Simulation summary

| Formula | Theory | TS Al···C distance (bond cleavage) [Å] | Rigid-slab imaginary frequency at the first-order saddle point, given as a positive number [cm^-1] | q_Bader(ads) at the TS [e] | ZPE correction to the forward barrier [eV] |
|---|---|---|---|---|---|
| AlH(CH3)2Cl* dissociation into AlH(CH3)Cl* and CH3* on the Al-terminated θ-CuAl2(001) surface | rev-vdW-DF2 | 2.78 | 75 | -1.36 | 0.00 |